Simulation summary

AgCd5In2 [No. 139] was studied in vdW-DF-C09 (remark: doubtful: it includes the strain energy of another functional's geometry), where its mixing energy relative to Ag3In and Cd3In in the Pm-3m structure equals 9.953 meV atom⁻¹.